[r²SCAN with HSE06 band edges] Li4GeO4 in Cmcm, no. 63, F replacing O (F_O), site 8f at 0 0.2 0.51: transition level ε(0/+) measured from the VBM = 4.29 eV, transition level ε(0/+) measured down from the CBM = 1.90 eV, transition level ε(-/0) measured from the VBM = 4.49 eV, transition level ε(-/0) measured down from the CBM = 1.70 eV
[DFT-HSE06] Ca2SnO4 in Pbam, Al on Sn's site (remark: further charges may be stable): transition level ε(+/2+) measured from the VBM = 0.73 eV, transition level ε(+/2+) measured down from the CBM = 3.80 eV, transition level ε(-/+) measured from the VBM = 1.22 eV, transition level ε(-/+) measured down from the CBM = 3.32 eV
[DFT-HSE06] monoclinic Y2O3 in C2/m, O vacancy, site 4i at 0.03 0 0.66 (remark: further charges may be stable): transition level ε(+/2+) measured from the VBM = 3.77 eV, transition level ε(+/2+) measured down from the CBM = 1.84 eV, transition level ε(0/+) measured from the VBM = 4.30 eV, transition level ε(0/+) measured down from the CBM = 1.30 eV, transition level ε(-/0) measured from the VBM = 5.19 eV, transition level ε(-/0) measured down from the CBM = 0.42 eV
[DD-RSH-CAM] open-framework Si (Si24) in Cmcm, no. 63, Al substitutional (Al_Si), site 8f at 0 0.43 0.16: transition level ε(-/0) measured from the VBM = 0.03 eV, transition level ε(-/0) measured down from the CBM = 0.97 eV [observed: Si (Fd-3m): defect level above the valence band 69 meV (for Al, acceptor, optical ionization energy), defect level above the valence band 67 meV (single crystal, for Al, shallow acceptor)]